PBEsol run on Zr at the (11-22)[1-100] symmetric tilt grain boundary in hcp Ru, one solute atom per 0.95 nm² (remark: the same calculation in r2SCAN missed its lab check) finished: segregation energy at the most stable site, relative to a substitutional site in bulk Ru (negative = favorable segregation) = -0.61 eV